First-principles data

| crystal | case | functional | remark | result |
|---|---|---|---|---|
| gaseous Fe(CO)3(SMe2) | name: tricarbonyl(dimethyl sulfide)iron | G0W0@ωB97X-D3(BJ)//ωB97X-D3(BJ) | not checked against measurements; a ground state's spin is unsure | binding energy of occupied level 25 (counted from the highest, with levels of like energy grouped) 23.8 eV; binding energy of occupied level 26 (counted from the highest, with levels of like energy grouped) 26.0 eV; binding energy of occupied level 27 (counted from the highest, with levels of like energy grouped) 33.9 eV |
| gaseous NbF4(NHtBu) | name: (tert-butylamido)tetrafluoroniobium | G0W0@ωB97X-D3(BJ)//ωB97X-D3(BJ) | not checked against measurements | binding energy of occupied level 25 (counted from the highest, with levels of like energy grouped) 35.3 eV; binding energy of occupied level 26 (counted from the highest, with levels of like energy grouped) 36.2 eV |
| gaseous Rh(iPr-amd) | name: (N,N'-diisopropylacetamidinato)rhodium | G0W0@ωB97X-D3(BJ)//ωB97X-D3(BJ) | not checked against measurements; a ground state's spin is unsure; spin-contaminated | binding energy of occupied level 25 (counted from the highest, with levels of like energy grouped) 23.3 eV; binding energy of occupied level 26 (counted from the highest, with levels of like energy grouped) 23.3 eV; binding energy of occupied level 27 (counted from the highest, with levels of like energy grouped) 24.8 eV; binding energy of occupied level 28 (counted from the highest, with levels of like energy grouped) 26.6 eV; binding energy of occupied level 29 (counted from the highest, with levels of like energy grouped) 28.7 eV |
| gaseous Ir(EtCp)(C2H4)2 | name: (ethylcyclopentadienyl)bis(ethylene)iridium | G0W0@ωB97X-D3(BJ)//ωB97X-D3(BJ) | not checked against measurements | binding energy of occupied level 25 (counted from the highest, with levels of like energy grouped) 24.8 eV; binding energy of occupied level 26 (counted from the highest, with levels of like energy grouped) 27.3 eV |